Simulation summary

At the r2SCAN + harmonic transition-state theory level, a regular O atom near the interface of amorphous HfO2 on amorphous InGa3Zn2O8 (2.6 Å into the amorphous InGa3Zn2O8 from interface 2, total charge +1, reaction: O-H → H on another O, sought towards the channel's middle) (remark: one path at one site in one model; only H's modes are counted, with one too many at the saddle; no tunnelling; not checked against measurements) shows a H/D KIE for the forward step at 125 °C of 2.3 and a H/D KIE for the forward step at 400 °C of 1.6.
At the r2SCAN + harmonic transition-state theory level, V_O near the SiO2/Si(001) interface (0.0 Å into the Si from interface 1, total charge 0, reaction: Si-Si + H2O → Si-OH + H-Si) (remark: one path at one site in one model; may include a change elsewhere in the stack; an end point may not be fully relaxed; only H's modes are counted, with one too many at the saddle; no tunnelling; not checked against measurements) shows a H/D KIE for the forward step at 125 °C of 2.4, a H/D KIE for the forward step at 400 °C of 1.6, a H/D KIE for the reverse step at 125 °C of 1.1 and a H/D KIE for the reverse step at 400 °C of 1.0.
At the r2SCAN + harmonic transition-state theory level, a near-interface Si dangling bond with three O neighbours in SiO2 on the polar 4H-SiC surfaces (4.6 Å into the amorphous SiO2 from interface 1, the Si face, (0001), of 4H-SiC against SiO2, total charge 0, reaction: Si-H + HCl → Si-Cl + H2) (remark: one path at one site in one model; only H's modes are counted; no tunnelling; not checked against measurements) shows a H/D KIE for the forward step at 125 °C of 2.4 and a H/D KIE for the forward step at 400 °C of 1.9.
At the r2SCAN + harmonic transition-state theory level, non-defect Zn-O bond near the interface of a-InGaZn4O7 covered by a-HfO2 (0.2 Å into the amorphous HfO2 from interface 1, total charge 0, reaction: among the atoms of Zn-O + HF, a step that breaks Zn-O, Zn-O, Hf-O, Hf-F, Hf-O, Hf-O, Hf-F, Hf-O and O-H and forms Ga-O, Hf-O, Hf-O, Hf-O, Hf-F, Hf-F and O-H) (remark: one path at one site in one model; a more direct path may be much lower; only H's modes are counted, with one too many at the saddle; no tunnelling; not checked against measurements) shows a H/D KIE for the forward step at 125 °C of 1.0, a H/D KIE for the forward step at 400 °C of 1.0, a H/D KIE for the reverse step at 125 °C of 1.0 and a H/D KIE for the reverse step at 400 °C of 1.0.
According to r2SCAN + harmonic transition-state theory, an N dangling bond (backed by two Si) near the interface of nitrided SiO2 on Si0.75Ge0.25(110) strained to Si (0.3 Å into the amorphous SiO2 from interface 2, total charge +1, reaction: N-H + H in a bond of the channel → bare N + H2) (remark: one path at one site in one model; a route with other bond changes is lower; only H's modes are counted; no tunnelling; not checked against measurements) has a H/D KIE for the forward step at 125 °C of 3.3, a H/D KIE for the forward step at 400 °C of 2.3, a H/D KIE for the reverse step at 125 °C of 1.9 and a H/D KIE for the reverse step at 400 °C of 2.0.
According to r2SCAN + harmonic transition-state theory, oxygen vacancy (V_O) close to the interface between amorphous Al2O3 and amorphous InGa3Zn2O8 (0.7 Å into the amorphous Al2O3 from interface 1, total charge +1, reaction: H in the O vacancy → the vacancy + H on a nearby anion) (remark: one path at one site in one model; only H's modes are counted; no tunnelling; not checked against measurements) has a H/D KIE for the forward step at 125 °C of 2.1, a H/D KIE for the forward step at 400 °C of 1.7, a H/D KIE for the reverse step at 125 °C of 4.3 and a H/D KIE for the reverse step at 400 °C of 2.5.
At the r2SCAN + harmonic transition-state theory level, a regular Si-O bond near the interface of Si4O5N2 on Si(001) (0.7 Å into the Si from interface 1, total charge 0, reaction: Si-O + HF → Si-F + H-O) (remark: one path at one site in one model; only H's modes are counted, with one too many at the saddle; no tunnelling; not checked against measurements) shows a H/D KIE for the forward step at 125 °C of 2.0, a H/D KIE for the forward step at 400 °C of 1.4, a H/D KIE for the reverse step at 125 °C of 2.5 and a H/D KIE for the reverse step at 400 °C of 1.6.
At the r2SCAN + harmonic transition-state theory level, V_O near the interface of HfO2/SiO2 on Si0.5Ge0.5(001) pseudomorphically strained to Si (0.3 Å into the Si0.5Ge0.5 from interface 1, the upper (001) face of Si0.5Ge0.5 against SiO2, total charge 0, reaction: Si-Si + H2 → Si-H + H-Si) (remark: one path at one site in one model; only H's modes are counted; no tunnelling; not checked against measurements) shows a H/D KIE for the forward step at 125 °C of 2.7, a H/D KIE for the forward step at 400 °C of 2.2, a H/D KIE for the reverse step at 125 °C of 2.6 and a H/D KIE for the reverse step at 400 °C of 1.9.